Within vdW-DF2, a zirconium atom occupying a gallium lattice site in GaS in #166 (substituted fraction x = 1/14) is found to have a net magnetic moment of the simulation cell (spin only) of 1 μB and a largest on-site spin moment of 0.595 μB.
Within SOGGA, an oxygen atom occupying a chlorine lattice site (5-fold site) in FrCuCl3 in #15 (substituted fraction x = 1/18) is found to have a net magnetic moment of the simulation cell (spin only) of 5.001 μB and a largest on-site spin moment of 0.504 μB.
Within EV93, a neutral Cu interstitial in CsRhSe2 in R3m (28-atom cell) is found to have a net magnetic moment of the simulation cell (spin only) of 1.001 μB and a largest on-site spin moment of 0.120 μB.
A chlorine atom occupying an oxygen lattice site (site 1 of 2) in Mg2FeTaO6 in #146 (16.7% Cl doping) was studied in r2SCAN (remark: not the ground state), where its net magnetic moment of the simulation cell (spin only) equals 4 μB and its largest on-site spin moment equals 3.429 μB.
A cobalt atom occupying a silicon lattice site in ZnSiO3 in #72 (substituted fraction x = 1/8) was studied in PBEsol, where its net magnetic moment of the simulation cell (spin only) equals 5 μB and its largest on-site spin moment equals 2.967 μB.
Within r2SCAN+D3(BJ)-ATM, a neutral vacant nitrogen site in KC2N2I in #12 (24-atom supercell) is found to have a net magnetic moment of the simulation cell (spin only) of 1 μB and a largest on-site spin moment of 0.606 μB.
Within r2SCAN+rVV10, a bismuth atom occupying a magnesium lattice site in orthorhombic MgGeN2 (substituted fraction x = 1/8) is found to have a net magnetic moment of the simulation cell (spin only) of 1 μB and a largest on-site spin moment of 0.188 μB.
Within r2SCAN+rVV10, a lead atom occupying an indium lattice site (site 2 of 5) in In5GaSe6 in #156 (substituted fraction x = 1/20) (remark: doubtful: the moment doesn't fit the electron count, so bands are partly filled on this k-mesh) is found to have a net magnetic moment of the simulation cell (spin only) of 0.556 μB and a largest on-site spin moment of 0.084 μB.
A cobalt atom occupying a palladium lattice site in V2Pd in #227 (substituted fraction x = 1/8) was studied in HSE06 (remark: doubtful), where its net magnetic moment of the simulation cell (spin only) equals 4.036 μB.
Within LDA, a carbon atom occupying an oxygen lattice site in reidite (ZrSiO4) (substituted fraction x = 1/16) is found to have a net magnetic moment of the simulation cell (spin only) of 2 μB and a largest on-site spin moment of 0.714 μB.
Within PBEsol, an iron atom occupying a zinc lattice site in ilmenite-type ZnSnO3 (substituted fraction x = 1/8) (remark: doubtful: the moment doesn't fit the electron count, so bands are partly filled on this k-mesh) is found to have a net magnetic moment of the simulation cell (spin only) of 4.373 μB and a largest on-site spin moment of 3.618 μB.
Within r2SCAN, a zinc atom occupying a thallium lattice site in Tl2ReCl6 in #225 (substituted fraction x = 1/8) (remark: not the ground state; doubtful) is found to have a net magnetic moment of the simulation cell (spin only) of 11 μB and a largest on-site spin moment of 2.004 μB.
Within mBJ, a selenium atom occupying a carbon lattice site in MgC2 in #136 (substituted fraction x = 1/32) is found to have a net magnetic moment of the simulation cell (spin only) of 2 μB and a largest on-site spin moment of 0.700 μB.
A silicon atom occupying a phosphorus lattice site in GaBP2 in #115 (substituted fraction x = 1/16) was studied in PBEsol (remark: doubtful), where its net magnetic moment of the simulation cell (spin only) equals 0.480 μB and its largest on-site spin moment equals 0.047 μB.
Within r2SCAN+rVV10, Pb substituting for Al in La2ScAlO6 in P21/c (1 in 4) is found to have a net magnetic moment of the simulation cell (spin only) of 1 μB and a largest on-site spin moment of 0.217 μB.
Within LDA, a neutral Cd-on-Te antisite (site 6 of 6) in CdHgTe2 in P3m1 (36-atom cell) (remark: doubtful) is found to have a net magnetic moment of the simulation cell (spin only) of 0.008 μB.
The neutral calcium self-interstitial in Cs2CaH4 in #139 (35-atom supercell) was studied in r2SCAN+D3(BJ)-ATM (remark: doubtful: the moment doesn't fit the electron count, so bands are partly filled on this k-mesh), where its net magnetic moment of the simulation cell (spin only) equals 1.111 μB and its largest on-site spin moment equals 0.146 μB.
Se substituting for Cl (next to 1 Co) in Cs3CoCl5 in I4/mcm (1 in 20) was studied in r2SCAN+rVV10, where its net magnetic moment of the simulation cell (spin only) equals 13 μB and its largest on-site spin moment equals 2.641 μB.
An indium atom occupying a titanium lattice site in ordered BaZr0.5Ti0.5O3 in #225 (substituted fraction x = 1/4) was studied in r2SCAN+D3(BJ)-ATM (remark: doubtful: the cell isn't fully relaxed), where its net magnetic moment of the simulation cell (spin only) equals 0.987 μB and its largest on-site spin moment equals 0.066 μB.
Within rVV10, an antimony atom occupying a tin lattice site (next to 3 Br and 3 I) in Sn3Br2I4 in #164 (substituted fraction x = 1/12) (remark: doubtful: the moment doesn't fit the electron count, so bands are partly filled on this k-mesh) is found to have a net magnetic moment of the simulation cell (spin only) of 0.556 μB and a largest on-site spin moment of 0.197 μB.
Within TM, a neutral vacant potassium site in ordered Cs0.75K0.25Cl in #65 (32-atom supercell) is found to have a net magnetic moment of the simulation cell (spin only) of 0.985 μB and a largest on-site spin moment of 0.084 μB.
Within vdW-DF2, a neutral N vacancy (site 6 of 8) in In6GaAlN8 in Pm (32-atom cell) (remark: doubtful) is found to have a net magnetic moment of the simulation cell (spin only) of 0.135 μB and a largest on-site spin moment of 0.009 μB.
An antimony atom occupying a calcium lattice site in CaMnF6 in #225 (substituted fraction x = 1/4) was studied in r2SCAN, where its net magnetic moment of the simulation cell (spin only) equals 15 μB and its largest on-site spin moment equals 3.713 μB.
A carbon atom occupying a nitrogen lattice site (site 2 of 4) in In2NP in #156 (substituted fraction x = 1/12) was studied in PBE0 (remark: doubtful), where its net magnetic moment of the simulation cell (spin only) equals 0.500 μB and its largest on-site spin moment equals 0.130 μB.
A neutral vacant chlorine site (next to 5 Li) in Li5CrCl8 in #65 (28-atom supercell) was studied in mBJ, where its net magnetic moment of the simulation cell (spin only) equals 5 μB and its largest on-site spin moment equals 2.333 μB.
Within LDA, a neutral vacant phosphorus site (site 1 of 4) in Al3NP2 in #156 (48-atom supercell) (remark: doubtful) is found to have a net magnetic moment of the simulation cell (spin only) of 0.076 μB and a largest on-site spin moment of 0.005 μB.
A substitutional chromium dopant (site 2 of 2) in 4H-Ge in #194 (substituted fraction x = 1/32) was studied in r2SCAN+rVV10 (remark: doubtful: the moment doesn't fit the electron count, so bands are partly filled on this k-mesh), where its net magnetic moment of the simulation cell (spin only) equals 2.222 μB and its largest on-site spin moment equals 2.863 μB.
Within r2SCAN+rVV10, a neutral vacant magnesium site (site 3 of 3) in Mg3S2Se in #9 (48-atom supercell) is found to have a net magnetic moment of the simulation cell (spin only) of 2 μB and a largest on-site spin moment of 0.479 μB.
An antimony atom occupying a tin lattice site in a sheet of SnO2 (substituted fraction x = 1/12) was studied in LDA (remark: doubtful: the moment doesn't fit the electron count, so bands are partly filled on this k-mesh), where its net magnetic moment of the simulation cell (spin only) equals 0.500 μB and its largest on-site spin moment equals 0.077 μB.
A strontium atom occupying an yttrium lattice site in YLuO3 in #148 (substituted fraction x = 1/6) was studied in LDA (remark: doubtful: the moment doesn't fit the electron count, so bands are partly filled on this k-mesh), where its net magnetic moment of the simulation cell (spin only) equals 0.900 μB and its largest on-site spin moment equals 0.110 μB.
Within PBEsol, an antimony atom occupying an aluminum lattice site in Mn2CoAl in #216 (substituted fraction x = 1/8) (remark: doubtful) is found to have a net magnetic moment of the simulation cell (spin only) of 18 μB and a largest on-site spin moment of 2.535 μB.
A rhenium atom occupying a calcium lattice site in monoclinic CaGe2O5 (25% Re doping) was studied in r2SCAN, where its net magnetic moment of the simulation cell (spin only) equals 3.074 μB.